First-principles data

compound & space group & case & functional & remark & result \\
\hline
trigonal ReNb$_{2}$ZrS$_{8}$ & P3m1 & +1.6% (0001) biaxial strain, out-of-plane dimension fixed & rVV10 & doubtful & DOS within ~0.4 eV of E$_{F}$ 0.557 states/eV per atom \\
orthorhombic Ni$_{4}$CoFe & Pmm2 & - & optB88-vdW & - & DOS within ~0.4 eV of E$_{F}$ 1.134 states/eV per atom; degree of spin polarisation around E$_{F}$ -57.90 %; maximum site-projected spin moment 2.600 μ_B \\
orthorhombic VFeAg$_{2}$S$_{4}$ & Amm2 & - & PBEsol & not the ground state & DOS within ~0.4 eV of E$_{F}$ 0.678 states/eV per atom; degree of spin polarisation around E$_{F}$ 23.76 %; Γ-point frequency of the computational cell's topmost phonon branch 409.2 cm-1; maximum site-projected spin moment 2.826 μ_B \\
monoclinic CuPtNb$_{2}$ & C2/m & - & PBEsol & - & DOS within ~0.4 eV of E$_{F}$ 0.712 states/eV per atom; Γ-point frequency of the computational cell's topmost phonon branch 260.7 cm-1 \\
cubic GaNi$_{4}$Zr & F$\bar{4}$3m & - & HSE06 & - & DOS within ~0.4 eV of E$_{F}$ 0.563 states/eV per atom \\
orthorhombic PbSnMo & Ima2 & - & WC & - & DOS within ~0.4 eV of E$_{F}$ 0.569 states/eV per atom \\
orthorhombic VNb$_{2}$Ta$_{4}$ & Cmmm & - & PBEsol & - & DOS within ~0.4 eV of E$_{F}$ 0.997 states/eV per atom; G$_{H}$ 56.62 GPa; E$_{VRH}$ 155.0 GPa; Γ-point frequency of the computational cell's topmost phonon branch 336.0 cm-1; alloy formation enthalpy from the P6/mmm parent compounds Ta$_{4}$V$_{3}$ and Ta$_{4}$Nb$_{3}$ 4.256 meV per atom; Poisson's ratio (Voigt–Reuss–Hill average) 0.369 \\
W2Ti4C5Si & P3m1 & - & r2SCAN & - & DOS within ~0.4 eV of E$_{F}$ 0.479 states/eV per atom \\
tetragonal CuNi$_{3}$Co$_{2}$ & P4/mmm & - & PBEsol & - & DOS within ~0.4 eV of E$_{F}$ 1.030 states/eV per atom; degree of spin polarisation around E$_{F}$ -61.47 %; maximum site-projected spin moment 1.713 μ_B \\
monoclinic Bi$_{2}$AsSe & C2/m & - & HSE06 & - & DOS within ~0.4 eV of E$_{F}$ 0.413 states/eV per atom \\
rock-salt TiN & Fm-3m & - & PBEsol & - & DOS within ~0.4 eV of E$_{F}$ 0.405 states/eV per atom; Γ-point frequency of the computational cell's topmost phonon branch 561.9 cm-1 \\
orthorhombic Al$_{2}$ZnZr & Cmmm & - & r2SCAN & - & DOS within ~0.4 eV of E$_{F}$ 0.248 states/eV per atom; Γ-point frequency of the computational cell's topmost phonon branch 348.9 cm-1 \\